Computed values

Crystal	Symmetry	Theory	Result
BeAlAsTe	No. 31	r2SCAN+rVV10	ρ_calc 4.38 g/cm3; decomposition energy ΔEd (compound minus competing phases) 23 meV atom⁻¹; cohesive energy 3.81 eV per atom
Ba2Pt4Si	No. 160	DFT (r2SCAN)	ρ_calc 10.77 g/cm3; cohesive energy 5.43 eV per atom; density of states at the Fermi energy 0.47 per eV per atom
CeIrGe	No. 62	DFT (r2SCAN)	ρ_calc 11.39 g/cm3; cohesive energy 5.93 eV per atom; density of states at the Fermi energy 1.29 per eV per atom
K2Ni3S4	Fddd	r2SCAN+rVV10	ρ_calc 3.50 g/cm3; decomposition energy ΔEd (compound minus competing phases) -56 meV atom⁻¹; cohesive energy 4.07 eV per atom
AgTe2Br	No. 5	r2SCAN+rVV10	ρ_calc 5.71 g/cm3; decomposition energy ΔEd (compound minus competing phases) 49 meV atom⁻¹; cohesive energy 2.59 eV per atom
La2GaSi2	No. 71	DFT (r2SCAN)	ρ_calc 5.64 g/cm3; cohesive energy 4.64 eV per atom; density of states at the Fermi energy 0.52 per eV per atom
Ta4C3Sb2	No. 164	r2SCAN+rVV10	ρ_calc 11.82 g/cm3; decomposition energy ΔEd (compound minus competing phases) 71 meV atom⁻¹; cohesive energy 7.40 eV per atom; density of states at the Fermi energy 0.40 per eV per atom
cubic SrVO3	-	r2SCAN+U	ρ_calc 5.45 g/cm3; density of states at the Fermi energy 0.272 per eV per atom
half-Heusler HfPtGe	No. 216	DFT (r2SCAN)	ρ_calc 12.82 g/cm3; decomposition energy ΔEd (compound minus competing phases) -243 meV atom⁻¹; cohesive energy 6.38 eV per atom
Y2CoRuO6	No. 14	r2SCAN+U	ρ_calc 6.30 g/cm3; decomposition energy ΔEd (compound minus competing phases) 8 meV atom⁻¹
Na2Be2GeSe	No. 51	r2SCAN+rVV10	ρ_calc 3.14 g/cm3; cohesive energy 3.17 eV per atom
NaAuTe	Cmcm	rev-vdW-DF2	ρ_calc 6.54 g/cm3; decomposition energy ΔEd (compound minus competing phases) 32 meV atom⁻¹